Calculated properties

formula & symmetry & system & method & minimum W–W nearest-neighbor distance [Å] & d$_{min}$(W–Si) [Å] & minimum Si–Si nearest-neighbor distance [Å] \\
\hline
tungsten disilicide & I4/mmm & randomly distributed W vacancies, 5.8 defects per 100 lattice sites, i.e. 17% of the W sublattice & DFT (PBEsol) & 3.12 & 2.51 & 2.34 \\